With rev-vdW-DF2, we obtain for trisilylamine adsorbed on bare Ta(110) (coverage 0.81 per nm², reacted: split into Si3NH3 (on Ta) and 6 × H (on Ta), 6 Si-H bonds opened) a shortest interfacial Si-Ta bond, adsorbate Si to substrate Ta of 2.53 angstrom.